DFT results

compound; method; Pt-H distance (new bond, first product) [Å]; Mayer bond order (MBO) of the newly formed Pt–H bond in the first product; Hirshfeld stockholder charge on the first product's platinum atom [e]; r_Ge–C (new bond in product 2) [Å]; Mayer's bond order for the new germanium-carbon bond in the second-listed product; Hirshfeld charge on Ge in the second product [e]
the gas-phase ligand exchange Pt(CH3)3Cp + GeH4 → PtH(CH3)2Cp + GeH3CH3; ωB97X-D3(BJ); 1.54; 0.86; 0.42; 1.95; 1.06; 0.28